Simulation summary

At the PBE+U level, Ga₂Co₁₅Eu₂ (space group #166) shows a net moment of 0.43 μB/atom.